First-principles data

At the MACE-MPA-0 (machine-learned potential) level, ordered In0.5Ga0.5P0.25Sb0.75 [No. 160] shows an E_f of -0.15 eV atom⁻¹.
According to rev-vdW-DF2, PbGe2ZrTe5 [No. 156] has a cell volume per atom of 30.3 Å^3/atom.